First-principles data

According to r2SCAN with semicore states, an O atom (bonded to 2 In and 1 Ga at 1.82 to 2.16 Å) in am-InGaZnO4 (sample 2, generated by quenching, no defect introduced) (remark: such values missed their lab check; a learned potential made the glass) has a quadrupole coupling C_Q of ¹⁷O of 3.73 MHz.